- V_O + N near the interface of a-Al₂O₃ on a-InGa₃Zn₂O₈, z = 4.9 Å into amorphous InGa₃Zn₂O₈, with z = 0 at interface 1: HISS (remark: one site in one model; a lower structure may be missing; includes a wider rearrangement of the stack; not checked against measurements) energy of reaction for passivation, atoms referenced to N₂ molecules, Fermi energy at midgap of a-InGa₃Zn₂O₈ (negative = exothermic) 2.26 eV, ΔE of the reaction defect + NH₃ → passivated defect + 3/2 H₂ at EF = midgap of amorphous InGa₃Zn₂O₈ (ΔE < 0 exothermic) 3.49 eV
- gas-phase reaction GaMe2(OEt) → GaMe2 + OEt: r2SCAN-D4//PBE0-D3(BJ) (remark: not checked against measurements) bond dissociation enthalpy at 298 K 374.7 kJ mol⁻¹
- gaseous CF, name: carbon monofluoride: CCSD(T)//ωB97X-D3(BJ) (remark: not checked against measurements) vertical IP 9.47 eV, vertical electron affinity 0.08 eV, anion vertical detachment energy 0.78 eV
- gaseous CHFBr, name: bromofluoromethyl radical: B2GP-PLYP-D3(BJ)//ωB97X-D3(BJ) (remark: not checked against measurements) vertical IP 9.03 eV, vertical electron affinity 0.14 eV, adiabatic electron affinity (AEA) 1.28 eV, anion vertical detachment energy 2.49 eV
- reaction H2O* + O* → 2 OH* on Si-terminated IrSi(011) (axes b < a < c): rev-vdW-DF2 (remark: not checked against measurements) ΔE of reaction with adsorbates at infinite separation -1.95 eV
- loss of one H atom from adsorbed AlH₂F to the Al/Co-terminated CoAl(110) surface, leaving AlHF* and H*: harmonic transition-state theory on r2SCAN+rVV10//rev-vdW-DF2 (remark: the same calculation in rev-vdW-DF2 missed its lab check on barriers; the slab's lower magnetic state isn't used) log₁₀ of the forward rate constant kf (s⁻¹) at 200 °C 13.0, log₁₀ of the forward rate constant kf (s⁻¹) at 300 °C 13.1, log₁₀ of the forward rate constant kf (s⁻¹) at 400 °C 13.1, base-10 logarithm of the per-site reverse rate constant in s⁻¹ at 300 °C and unit coverages 11.7, log10 of the fraction of gas-phase collisions with the surface that lead to reaction at 300 °C 0.0
- MgZn2-type CaCd₂, r2SCAN-optimized geometry: HSE06 + Boltzmann transport with a constant mean free path (remark: not checked against measurements) relative resistivity change in a transverse magnetic field (orbital effect, averaged over three axes, B times mean free path of 100 T nm) 4.5 %, relative resistivity change in a transverse magnetic field (orbital effect, averaged over three axes, B times mean free path of 1000 T nm) 84 %, longitudinal orbital MR ratio [ρ(B) − ρ(0)]/ρ(0) at Bℓ = 100 T nm, three-axis mean 1.8 %, longitudinal orbital MR ratio [ρ(B) − ρ(0)]/ρ(0) at Bℓ = 1000 T nm, three-axis mean 23 %
- bare Pt(111), reaction HfCp2Me2 → Hf(C5H5)2Me* + Me* (HfCp2Me2 = bis(cyclopentadienyl)dimethylhafnium), 1.07 nm² cell: RPBE//r2SCAN+rVV10 (remark: not checked against measurements; its electronic state is in doubt) adsorbed-product state energy with respect to the isolated reactants -0.05 eV
- hydroxylated bixbyite In2O3(111), with 3.4 bridging OH per nm², reaction O-H* + In(NMe2)3 → O-In(NMe2)2* + HNMe2 (first ligand exchange), 1.78 nm² cell: HSE06-D3(BJ)//r2SCAN+rVV10 (remark: not checked against measurements) energy of adsorption before reaction, with negative values for bound states -3.14 eV, reaction energy for the lowest-energy site found, between separated reactants and separated products -2.40 eV
- non-crystalline InGaZnO₄ formed by cooling at 270 kelvin per picosecond, O atom (bonded to 1 In and 2 Ga; 3.78 Å from the defect) at an O vacancy (charge 0; the missing O was bonded to 1 In and 2 Zn; nearest metals Zn at 1.4 Å, In at 1.7 Å, Zn at 1.8 Å, In at 3.2 Å and Zn at 3.5 Å): LAK on r2SCAN geometries (remark: such values missed their lab check; a learned potential made the glass; the structure isn't a minimum in HSE06; the sign means little, as η is near 1) ¹⁷O quadrupole coupling C_Q (eQV_zz/h) 2.97 MHz
- amorphous SiO₂ with 4.1 OH/nm², band of the bend of OH bonded to Si (mixed with the antisymmetric N-C stretch of CH3 bonded to N; the highest in wavenumber of 3 such; one mode per cell) at the reacting site after the step O-H* + SiMe2(NMe2)2 → O-SiMe(NMe2)2* + CH4, cell covering 1.5 square nanometres: r2SCAN+rVV10 (remark: not checked against measurements; one small patch, and a learned potential made the glass; the product may have lower forms) IIR per cell (E ⊥ surface) 17 km/mol
- acid hydrolysis of the Si–C bond in Si(OH)F₂-CH₂SiH₃ (a cluster model of SiC or SiCO) by H₃O⁺ in aqueous solution, 3 additional explicit water molecules, 1 M etchant, associative mechanism: DLPNO-CCSD(T)/CBS//B3LYP-D4 plus ωB97M-V/SMD solvation (remark: this method missed its lab check; a structure keeps a stray imaginary mode; probably too high, as the hydronium must stay beside the bond) free energy of the adduct intermediate relative to the isolated reactants at 25 °C 64.2 kJ mol⁻¹
- SiH₃/C54-TiSi₂(131) adlayer (Si/Ti-terminated substrate, axes a < b < c), 1.11 nm² of surface per periodic cell: rev-vdW-DF2 (remark: not checked against measurements; at best metastable in rev-vdW-DF2) average formation energy per adsorbed species at 7.2 per square nanometre, relative to SiH₄ and H₂ in the gas phase -0.64 eV
- YAlSi (Cmcm), relaxed using the r2SCAN functional, a the shortest axis and b the longest: LAK + Boltzmann transport with a constant mean free path (remark: the same calculation in r2SCAN missed its lab check; the mean Hall coefficient's sign depends on the scattering that is assumed; so anisotropic that a polycrystal's value can lie far from the mean) normal Hall coefficient at 295 K (low field along a, negative for n-type conduction) -0.601 ×10⁻¹⁰ m³/C, weak-field ordinary Hall coefficient at 295 K with the magnetic field along the b axis -0.220 ×10⁻¹⁰ m³/C, ordinary part of the weak-field Hall coefficient at 295 K for H//c (RH < 0 if electron-like) 5.58 ×10⁻¹⁰ m³/C, directionally averaged low-field Hall coefficient R0 at T = 295 K 1.58 ×10⁻¹⁰ m³/C
- gaseous bis(acetylacetonato)nickel (Ni(acac)2), O atom (bonded to C and Ni; one of 4 alike), free molecule: r2SCAN ΔSCF on r2SCAN+rVV10 geometries (remark: its lab check passed, but lacked some of these elements) O 1s binding energy (referenced to the vacuum level, calibrated to one measured line) 537.08 eV, ΔBE(O 1s) vs. gas-phase H₂O (reference O bonded to 2 H) -2.82 eV, initial-state contribution to the O 1s core-level shift relative to O bonded to 2 H in gas-phase H₂O 0.03 eV, final-state term of ΔBE(O 1s) vs. gas-phase H₂O (reference O bonded to 2 H) -2.85 eV
- tantalum monophosphide (I4₁md), isolated [100] nanowire with a diameter of 0.6 nm, made, 6 atoms per unit cell, composition Ta₃P₃, T = 300 K, transport along the wire axis: RPBE on rescaled r2SCAN geometries (remark: not checked against measurements) ballistic conductance for a Fermi level shift of -0.2 eV 4.99 G₀, ballistic conductance for a Fermi level shift of -0.1 eV 5.00 G₀, ballistic conductance for a Fermi level shift of +0.1 eV 4.99 G₀, ballistic conductance for a Fermi level shift of +0.2 eV 4.72 G₀